DFT results

Within EAM (force field), Fe$_{2}$PtNi$_{9}$ [P4/mmm] is found to have a Hill-averaged shear modulus G$_{H}$ of 70.76 GPa, a Young's modulus E in the Hill approximation of 187.2 GPa, a single-crystal elastic constant C11 of 228.1 GPa, a single-crystal elastic constant C12 of 150.4 GPa, a single-crystal elastic constant C13 of 154.3 GPa and a single-crystal elastic constant C33 of 211.7 GPa.

Within GGA-PBE, In$_{4}$GaSbAs$_{4}$ [I$\bar{4}$m2] is found to have a formation energy of -0.22 eV atom⁻¹.

GeSi$_{2}$O$_{6}$ [C2] (+2% biaxial strain parallel to (001)) was studied in GGA-PBE, where its maximum first-shell bond length around germanium equals 1.755 Å and its out-of-plane strain ε$_{⊥}$ for the (001) orientation equals -0.767 %.

Experiment gives Cu2HgSiS4 (wurtz-stannite, Pmn21) a density of 5.218 g/cm³ (300 K, X-ray). Cu$_{2}$HgSiS$_{4}$ [I$\bar{4}$] was studied in GGA-PBE, where its ρ$_{calc}$ equals 5.056 g/cm^3, its average nearest-neighbor distance ⟨d$_{NN}$⟩ equals 2.264 Å, its unit-cell parameter a equals 5.412 Å, its lattice constant c equals 10.85 Å and its mean distance between the sulfur site and the 4 closest atoms equals 2.354 Å.

Within DFT-LDA, CdGeSTe [R3m] (remark: doubtful: the gap is so narrow that the bands may be crossed or inverted) is found to have a calculated energy band gap of 0.06 eV.

Ru$_{4}$Ni$_{4}$Ge$_{3}$Si$_{5}$ [Pm] was studied in GGA-PBEsol, where its V/N equals 13.0 Å³ per atom.

InSb3Se3Te3 [R3m] was studied in PET-OMat-S+D3(BJ) (machine-learned potential), where its V/N equals 28.6 Å³ per atom.

24R-SiC [R3m] (-1% biaxial strain in the (0001) plane) was studied in PET-OMat-S (machine-learned potential), where its E(ε) − E(0) equals 3.858 meV per atom and its direction-averaged in-plane stress σ$_{ip}$ (positive for tension) equals -6.016 GPa.

LaZrNO$_{2}$ [Pmma] was studied in MACE-MPA-0+D3(BJ) (machine-learned potential), where its lowest optical phonon frequency at Γ (imaginary shown as negative) equals -234.7 1/cm.

Mg$_{3}$Zn$_{3}$S$_{4}$Se$_{2}$ [Cm] was studied in SevenNet-l3i5 (machine-learned potential), where its lowest optical phonon frequency at Γ (imaginary shown as negative) equals -58.00 1/cm.

Within PET-OMat-S (machine-learned potential), ordered PbS$_{0.5}$Se$_{0.5}$ [R$\bar{3}$m] is found to have an energy relative to the Pmmm phase of -2.86 meV per atom.

Within DFT-LDA, ZrSe$_{2}$ (zirconium(IV) selenide) [Pca2$_{1}$] (remark: doubtful: it includes the strain energy of another functional's geometry) is found to have an energy relative to the P21/c phase of 35.51 meV per atom.

Within WC, MoPdGe [P4/nmm] is found to have a V/N of 15.6 Å³ per atom.

HfTa$_{2}$W$_{2}$C$_{5}$ [Imm2] was studied in r²SCAN, where its maximum first-shell bond length around tungsten equals 2.231 Å.

Within PET-OMat-S (machine-learned potential), Nb$_{2}$PtPdSi$_{2}$ [Pmn2$_{1}$] (+2% biaxial strain parallel to (001)) is found to have a V/N of 15.7 Å³ per atom.

Within PW91, ordered Ti$_{0.5}$Zr$_{0.5}$O$_{2}$ [Cmmm] is found to have an energy relative to the R$\bar{3}$m phase of -103.1 meV per atom.